r2SCAN meta-GGA gives an O atom (bonded to 2 In and 1 Ga; to 2 In and 2 Ga without the defect; 3.04 Å from the defect) at interstitial H (charge -1; as H on metal; nearest metals In at 1.9 Å, In at 2.3 Å, Ga at 3.2 Å, In at 3.2 Å and In at 3.3 Å) in low-density a-InGaZnO4 (ρ = 5.53 g/cm³) (remark: not checked against measurements; a learned potential made the glass; usually not the lowest form at this charge; without the cell's charged background, about 0.2 eV higher per unit of positive charge; with the core hole its sign may differ) an O 1s binding energy shift in the initial-state approximation, relative to the O mean in the pristine film of 0.19 eV and an initial-state chemical shift of the O 1s XPS binding energy from the same atom's defect-free value of -0.30 eV. r2SCAN meta-GGA gives an O atom (bonded to 1 Ga and 2 Zn; 2.89 Å from the defect) at interstitial H (charge -1; as a hydroxyl; nearest metals Zn at 2.3 Å, Ga at 2.5 Å, Zn at 2.6 Å, In at 2.8 Å and Zn at 2.9 Å) in a-In–Ga–Zn–O with cation ratio In:Ga:Zn = 4:2:3 (remark: not checked against measurements; a learned potential made the glass; it may ionize in a larger cell; metals trap two of the electrons, and in HSE06 such forms are almost never as stable as charge +1; includes a lasting rearrangement of the glass; without the cell's charged background, about 0.2 eV higher per unit of positive charge; with the core hole its sign may differ) an O 1s binding energy shift in the initial-state approximation, relative to the O mean in the pristine film of -0.88 eV and an initial-state chemical shift of the O 1s XPS binding energy from the same atom's defect-free value of -0.50 eV. r2SCAN meta-GGA gives an O atom (bonded to 3 Ga; 3.15 Å from the defect) at an O vacancy (charge +2; the missing O was bonded to 3 Ga; nearest metals Ga at 2.1 Å, Ga at 2.4 Å, Ga at 3.0 Å, Ga at 3.2 Å and Ga at 3.5 Å) in amorphous Ga2O3 (remark: not checked against measurements; a learned potential made the glass; the structure isn't a minimum in HSE06; includes a lasting rearrangement of the glass; without the cell's charged background, about 0.2 eV higher per unit of positive charge; with the core hole its sign may differ) an O 1s binding energy shift in the initial-state approximation, relative to the O mean in the pristine film of 0.34 eV and an initial-state chemical shift of the O 1s XPS binding energy from the same atom's defect-free value of 0.15 eV. r2SCAN meta-GGA gives an O atom (bonded to 1 Ga and 3 Zn; 3.73 Å from the defect) at interstitial H (charge -1; as a hydroxyl; nearest metals Zn at 2.4 Å, Ga at 2.4 Å, Zn at 2.4 Å, Zn at 2.7 Å and Zn at 2.7 Å) in a-GaZnO (Ga:Zn = 1:2) (remark: not checked against measurements; a learned potential made the glass; metals trap two of the electrons, and in HSE06 such forms are almost never as stable as charge +1; without the cell's charged background, about 0.2 eV higher per unit of positive charge; with the core hole its sign may differ) an O 1s binding energy shift in the initial-state approximation, relative to the O mean in the pristine film of 0.14 eV and an initial-state chemical shift of the O 1s XPS binding energy from the same atom's defect-free value of 0.28 eV. r2SCAN meta-GGA predicts that an O atom (bonded to 1 In and 3 Zn; to 1 In and 4 Zn without the defect; 2.88 Å from the defect) at an O vacancy holding one H (charge +1; as H on metal; the missing O was bonded to 2 In, 1 Ga and 1 Zn; nearest metals In at 2.0 Å, In at 2.2 Å, Ga at 2.3 Å, Zn at 2.9 Å and Ga at 3.3 Å) in a-In–Ga–Zn–O with cation ratio In:Ga:Zn = 3:1:2 (remark: not checked against measurements; a learned potential made the glass; without the cell's charged background, about 0.2 eV higher per unit of positive charge; with the core hole its sign may differ) has an O 1s binding energy shift in the initial-state approximation, relative to the O mean in the pristine film of -0.12 eV and an initial-state chemical shift of the O 1s XPS binding energy from the same atom's defect-free value of 0.01 eV. r2SCAN meta-GGA predicts that an O atom (bonded to 3 Ga; 2.73 Å from the defect) at an O vacancy holding two H (charge +2; as one H on metal and a hydroxyl; the missing O was bonded to 3 Ga; nearest metals Ga at 2.0 Å, Ga at 2.2 Å, Ga at 2.6 Å, Ga at 3.2 Å and Ga at 3.4 Å) in a-InGaO (In:Ga = 1:5) (remark: not checked against measurements; a learned potential made the glass; without the cell's charged background, about 0.2 eV higher per unit of positive charge; with the core hole its sign may differ) has an O 1s binding energy shift in the initial-state approximation, relative to the O mean in the pristine film of -0.21 eV and an initial-state chemical shift of the O 1s XPS binding energy from the same atom's defect-free value of -0.09 eV. r2SCAN meta-GGA predicts that an O atom (bonded to 1 In, 1 Ga and 1 Zn; 3.16 Å from the defect) at interstitial H (charge -1; as a hydroxyl; nearest metals In at 2.5 Å, In at 2.6 Å, In at 2.8 Å, Zn at 2.8 Å and Ga at 3.0 Å) in a-In–Ga–Zn–O with cation ratio In:Ga:Zn = 1:1:2 (remark: not checked against measurements; a learned potential made the glass; metals trap two of the electrons, and in HSE06 such forms are almost never as stable as charge +1; includes a lasting rearrangement of the glass; without the cell's charged background, about 0.2 eV higher per unit of positive charge; with the core hole its sign may differ) has an O 1s binding energy shift in the initial-state approximation, relative to the O mean in the pristine film of -0.13 eV and an initial-state chemical shift of the O 1s XPS binding energy from the same atom's defect-free value of 0.07 eV. r2SCAN meta-GGA predicts that an O atom (bonded to 3 Ga; 3.50 Å from the defect) at interstitial H (charge +1; as a hydroxyl; nearest metals Ga at 2.4 Å, In at 2.7 Å, In at 2.8 Å, Ga at 3.1 Å and Ga at 3.3 Å) in a-InGaO (In:Ga = 1:1) (remark: not checked against measurements; a learned potential made the glass; without the cell's charged background, about 0.2 eV higher per unit of positive charge; with the core hole its sign may differ) has an O 1s binding energy shift in the initial-state approximation, relative to the O mean in the pristine film of 0.44 eV and an initial-state chemical shift of the O 1s XPS binding energy from the same atom's defect-free value of -0.03 eV. r2SCAN meta-GGA predicts that an O atom (bonded to 2 Ga and 1 Zn; 3.46 Å from the defect) at interstitial H (charge -1; as H on metal; nearest metals Zn at 1.7 Å, Zn at 1.9 Å, Zn at 2.3 Å, Zn at 2.8 Å and Zn at 3.0 Å) in a-GaZnO (Ga:Zn = 1:1) (remark: not checked against measurements; a learned potential made the glass; usually not the lowest form at this charge; includes a lasting rearrangement of the glass; without the cell's charged background, about 0.2 eV higher per unit of positive charge; with the core hole its sign may differ) has an O 1s binding energy shift in the initial-state approximation, relative to the O mean in the pristine film of -0.12 eV and an initial-state chemical shift of the O 1s XPS binding energy from the same atom's defect-free value of 0.04 eV. r2SCAN meta-GGA gives an O atom (bonded to 2 In and 1 Ga; 2.80 Å from the defect) at interstitial H (charge -1; as a hydroxyl; nearest metals In at 2.6 Å, Ga at 2.7 Å, In at 2.7 Å, In at 3.1 Å and Zn at 3.2 Å) in a-In–Ga–Zn–O with cation ratio In:Ga:Zn = 10:1:1 (remark: not checked against measurements; a learned potential made the glass; metals trap two of the electrons, and in HSE06 such forms are almost never as stable as charge +1; includes a lasting rearrangement of the glass; without the cell's charged background, about 0.2 eV higher per unit of positive charge; with the core hole its sign may differ) an O 1s binding energy shift in the initial-state approximation, relative to the O mean in the pristine film of -0.18 eV and an initial-state chemical shift of the O 1s XPS binding energy from the same atom's defect-free value of -0.23 eV. r2SCAN meta-GGA predicts that an O atom (bonded to 1 In, 1 Ga and 2 Zn; 3.34 Å from the defect) at an O vacancy holding two H (charge +2; as one H on metal and a hydroxyl; the missing O was bonded to 1 In and 3 Zn; nearest metals Zn at 1.7 Å, Zn at 2.2 Å, Zn at 2.2 Å, In at 2.5 Å and Zn at 3.0 Å) in a-In–Ga–Zn–O with cation ratio In:Ga:Zn = 2:1:3 (remark: not checked against measurements; a learned potential made the glass; without the cell's charged background, about 0.2 eV higher per unit of positive charge; with the core hole its sign may differ) has an O 1s binding energy shift in the initial-state approximation, relative to the O mean in the pristine film of 0.25 eV and an initial-state chemical shift of the O 1s XPS binding energy from the same atom's defect-free value of 0.04 eV. r2SCAN meta-GGA gives an O atom (bonded to 1 Ga and 2 Zn; 3.02 Å from the defect) at an O vacancy holding one H (charge +1; as H on metal; the missing O was bonded to 2 Ga and 2 Zn; nearest metals Ga at 1.9 Å, Zn at 2.1 Å, Zn at 2.5 Å, Ga at 3.0 Å and Zn at 3.1 Å) in a-In–Ga–Zn–O with cation ratio In:Ga:Zn = 1:3:6 (remark: not checked against measurements; a learned potential made the glass; without the cell's charged background, about 0.2 eV higher per unit of positive charge; with the core hole its sign may differ) an O 1s binding energy shift in the initial-state approximation, relative to the O mean in the pristine film of -0.43 eV and an initial-state chemical shift of the O 1s XPS binding energy from the same atom's defect-free value of 0.05 eV. r2SCAN meta-GGA predicts that an O atom (of a hydroxyl; neighbours Zn at 1.93 Å (which has 4 O), Zn at 2.07 Å (4 O), In at 2.43 Å (5 O); H at 0.979 Å; 0.98 Å from the defect) at interstitial H (charge +1; as a hydroxyl; nearest metals Zn at 2.4 Å, Zn at 2.5 Å, In at 2.8 Å, Ga at 3.0 Å and In at 3.1 Å) in a-In–Ga–Zn–O with cation ratio In:Ga:Zn = 2:1:2 (remark: not checked against measurements; a learned potential made the glass; without the cell's charged background, about 0.2 eV higher per unit of positive charge; with the core hole its sign may differ) has an O 1s binding energy shift in the initial-state approximation, relative to the O mean in the pristine film of 1.07 eV and an initial-state chemical shift of the O 1s XPS binding energy from the same atom's defect-free value of 1.84 eV. r2SCAN meta-GGA gives an O atom (bonded to 1 In, 1 Ga and 2 Zn; 3.93 Å from the defect) at interstitial H (charge -1; as H on metal; nearest metals Zn at 1.6 Å, In at 2.3 Å, In at 2.6 Å, Ga at 3.4 Å and In at 3.6 Å) in a-In–Ga–Zn–O with cation ratio In:Ga:Zn = 2:2:1 (remark: not checked against measurements; a learned potential made the glass; usually not the lowest form at this charge; without the cell's charged background, about 0.2 eV higher per unit of positive charge; with the core hole its sign may differ) an O 1s binding energy shift in the initial-state approximation, relative to the O mean in the pristine film of 0.05 eV and an initial-state chemical shift of the O 1s XPS binding energy from the same atom's defect-free value of 0.06 eV. r2SCAN meta-GGA gives an O atom (bonded to 2 In and 2 Zn; 3.98 Å from the defect) at interstitial H (charge +1; as a hydroxyl; nearest metals In at 2.6 Å, In at 2.7 Å, In at 2.9 Å, In at 3.0 Å and In at 3.2 Å) in a-InZnO (In:Zn = 5:1) (remark: not checked against measurements; a learned potential made the glass; without the cell's charged background, about 0.2 eV higher per unit of positive charge; with the core hole its sign may differ) an O 1s binding energy shift in the initial-state approximation, relative to the O mean in the pristine film of -0.04 eV and an initial-state chemical shift of the O 1s XPS binding energy from the same atom's defect-free value of 0.24 eV. r2SCAN meta-GGA gives an O atom (bonded to 2 In and 2 Zn; 2.71 Å from the defect) at an O vacancy (charge +2; the missing O was bonded to 3 In and 1 Zn; nearest metals In at 2.3 Å, In at 2.7 Å, Zn at 2.7 Å, In at 2.8 Å and In at 3.4 Å) in a-In–Ga–Zn–O with cation ratio In:Ga:Zn = 5:1:3 (remark: not checked against measurements; a learned potential made the glass; includes a lasting rearrangement of the glass; without the cell's charged background, about 0.2 eV higher per unit of positive charge; with the core hole its sign may differ) an O 1s binding energy shift in the initial-state approximation, relative to the O mean in the pristine film of 0.52 eV and an initial-state chemical shift of the O 1s XPS binding energy from the same atom's defect-free value of 0.30 eV. r2SCAN meta-GGA predicts that an O atom (bonded to 1 In and 3 Zn; 3.00 Å from the defect) at interstitial H (charge +1; as a hydroxyl; nearest metals Zn at 2.3 Å, Zn at 2.4 Å, Zn at 2.4 Å, Zn at 2.6 Å and Zn at 2.6 Å) in a-InZnO (In:Zn = 1:3) (remark: not checked against measurements; a learned potential made the glass; without the cell's charged background, about 0.2 eV higher per unit of positive charge; with the core hole its sign may differ) has an O 1s binding energy shift in the initial-state approximation, relative to the O mean in the pristine film of 0.09 eV and an initial-state chemical shift of the O 1s XPS binding energy from the same atom's defect-free value of 0.01 eV. r2SCAN meta-GGA predicts that an O atom (bonded to 1 In, 1 Ga and 1 Zn; 3.87 Å from the defect) at interstitial H (charge -1; as a hydroxyl; nearest metals Ga at 2.3 Å, Zn at 2.6 Å, Ga at 2.7 Å, Zn at 2.9 Å and Zn at 3.3 Å) in a-In–Ga–Zn–O with cation ratio In:Ga:Zn = 1:3:2 (remark: not checked against measurements; a learned potential made the glass; metals trap two of the electrons, and in HSE06 such forms are almost never as stable as charge +1; without the cell's charged background, about 0.2 eV higher per unit of positive charge; with the core hole its sign may differ) has an O 1s binding energy shift in the initial-state approximation, relative to the O mean in the pristine film of -0.91 eV and an initial-state chemical shift of the O 1s XPS binding energy from the same atom's defect-free value of -0.07 eV. r2SCAN meta-GGA gives an O atom (bonded to 2 In, 1 Ga and 1 Zn; 2.53 Å from the defect) at interstitial H (charge -1; as H on metal; nearest metals Ga at 1.8 Å, In at 2.1 Å, Zn at 2.6 Å, Zn at 2.7 Å and In at 3.0 Å) in amorphous In-Ga-Zn oxide (In:Ga:Zn = 2:1:1) (remark: not checked against measurements; a learned potential made the glass; usually not the lowest form at this charge; without the cell's charged background, about 0.2 eV higher per unit of positive charge; with the core hole its sign may differ) an O 1s binding energy shift in the initial-state approximation, relative to the O mean in the pristine film of 0.24 eV and an initial-state chemical shift of the O 1s XPS binding energy from the same atom's defect-free value of -0.15 eV.